Calculated properties

| compound | system | method | remark | electric quadrupole coupling constant C_Q of the O-17 nucleus [MHz] |
|---|---|---|---|---|
| a-InGaZnO₄ (cooling rate 270 K/ps) | O atom (bonded to 3 In; 3.22 Å from the defect) at an O vacancy holding one H (charge +1; as H on metal; the missing O was bonded to 1 In and 3 Zn; nearest metals Zn at 1.9 Å, Zn at 2.3 Å, In at 2.6 Å, Zn at 2.9 Å and Ga at 3.2 Å) | HSE06 on r2SCAN geometries | such values missed their lab check; a learned potential made the glass; includes a lasting rearrangement of the glass | 5.79 |